{"formula": "Cu2HfSSe2", "sg": "C2/m", "case": "(001) surface, 19.9 Å slab", "xc": "r2SCAN+D3(BJ)", "remark": "doubtful: it includes the strain energy of another functional's geometry", "surface energy γ [J/m^2]": 0.61}
{"formula": "Hf3NbCN2", "sg": "Imm2", "case": "(100) surface, 11.1 Å slab", "xc": "r2SCAN+SOC", "remark": "doubtful: it includes the strain energy of another functional's geometry", "surface energy γ [J/m^2]": 1.71}
{"formula": "YbHg", "sg": "Pm-3m", "case": "(110) surface, 13.0 Å slab", "xc": "PET-OMat-S (machine-learned potential)", "surface energy γ [J/m^2]": 0.84}
{"formula": "RuPt", "sg": "R-3m", "case": "(10-11) surface, 7.0 Å slab", "xc": "PET-OMat-S (machine-learned potential)", "surface energy γ [J/m^2]": 2.37}
{"formula": "Sr2Pt2In", "sg": "C2/c", "case": "(100) surface, 5.0 Å film", "xc": "MACE-MPA-0 (machine-learned potential)", "surface energy γ [J/m^2]": 0.64}
{"formula": "La6ZnIn5", "sg": "Cmmm", "case": "(100) surface, 8.2 Å slab", "xc": "DFT-HSE06", "remark": "doubtful: it includes the strain energy of another functional's geometry", "surface energy γ [J/m^2]": 0.88}
{"formula": "FePt2Ga", "sg": "I4/mmm", "case": "(100) surface, 5.8 Å film", "xc": "DFT-PBEsol", "surface energy γ [J/m^2]": 1.98}
{"formula": "Cs2AgBiCl6", "sg": "I4/m", "case": "(100) surface, 3.8 Å slab", "xc": "PET-OMAD-S (machine-learned potential)", "surface energy γ [J/m^2]": 0.23}
{"formula": "IrAsTe", "sg": "P21/c", "case": "(001) surface, 6.2 Å film", "xc": "DFT-PBEsol", "surface energy γ [J/m^2]": 0.98}
{"formula": "Nb3Al2", "sg": "P4/mbm", "case": "(100) surface, 7.0 Å slab", "xc": "DFT-HSE06", "remark": "doubtful: it includes the strain energy of another functional's geometry", "surface energy γ [J/m^2]": 2.74}
{"formula": "YHOSe", "sg": "P2_1/m", "case": "(010) surface, 9.9 Å slab", "xc": "DFT-r2SCAN", "surface energy γ [J/m^2]": 0.71}
{"formula": "Sc5Sb4S", "sg": "I4/mmm", "case": "(100) surface, 4.0 Å slab", "xc": "DFT-PBEsol", "surface energy γ [J/m^2]": 0.97}
{"formula": "Ti5V3C2N2", "sg": "Cm", "case": "(010) surface, 10.2 Å slab", "xc": "DFT-PBEsol", "surface energy γ [J/m^2]": 2.66}
{"formula": "VSn2", "sg": "P6_222", "case": "(0001) surface, 4.9 Å slab", "xc": "DFT-r2SCAN", "surface energy γ [J/m^2]": 0.66}
{"formula": "NpIr2Si2", "sg": "P4/nmm", "case": "(100) surface, 8.2 Å film", "xc": "PET-OMat-S (machine-learned potential)", "remark": "not the ground state", "surface energy γ [J/m^2]": 1.67}
{"formula": "MgNb2Rh3", "sg": "P4/mmm", "case": "(110) surface, 4.1 Å film", "xc": "DFT-PBEsol", "surface energy γ [J/m^2]": 2.12}
{"formula": "CaMgYZn", "sg": "P4mm", "case": "(110) surface, 7.6 Å slab", "xc": "HSE12s", "remark": "doubtful: it includes the strain energy of another functional's geometry", "surface energy γ [J/m^2]": 0.81}
{"formula": "BaRh2Sb", "sg": "R-3m", "case": "(11-20) surface, 9.0 Å slab", "xc": "DFT-PBEsol", "surface energy γ [J/m^2]": 1.08}
{"formula": "HfCoSi2", "sg": "Cmcm", "case": "(001) surface, 3.9 Å slab", "xc": "DFT-r2SCAN", "surface energy γ [J/m^2]": 1.69}
{"formula": "ZrNiCuSi2", "sg": "I-4m2", "case": "(100) surface, 7.4 Å slab", "xc": "DFT-PBEsol", "surface energy γ [J/m^2]": 2.35}
{"formula": "RaO", "sg": "Fm-3m", "case": "(110) surface, 4.0 Å slab", "xc": "PET-MAD-S 1.6 (machine-learned potential)", "surface energy γ [J/m^2]": 0.30}
{"formula": "ordered SnSi1.5Ge1.5C", "sg": "I-4m2", "case": "(100) surface, 5.6 Å slab", "xc": "vdW-DF3-opt1", "remark": "doubtful: it includes the strain energy of another functional's geometry", "surface energy γ [J/m^2]": 1.16}
{"formula": "AgCu9", "sg": "C2/m", "case": "(100) surface, 4.0 Å slab", "xc": "EAM (force field)", "surface energy γ [J/m^2]": 1.55}
{"formula": "ordered Mg0.4Cd0.6S0.2Te0.8", "sg": "Imm2", "case": "(100) surface, 4.5 Å slab", "xc": "PBEsol+D3(BJ)", "remark": "doubtful: it includes the strain energy of another functional's geometry", "surface energy γ [J/m^2]": 0.50}